Computed values

the gas-phase protolysis Pt(MeCp)(CH3)I2 + HI → Pt(MeCp)I3 + CH4
functional: ωB97X-D3(BJ)
Pt-I distance (new bond, first product): 2.58 Å
Pt-I Mayer BO (bond formed, product 1): 0.83
Pt Hirshfeld charge (first product): 0.37 e
d(H–C) of the new bond in the second product: 1.10 Å
second-product Mayer bond order for the newly created H–C bond: 1.00